Calculated properties

Q: What does MACE-MPA-0 (machine-learned potential) give for AlAs₄In₅P₂ (R3)?
A: The V/N is 27.4 A^3/atom.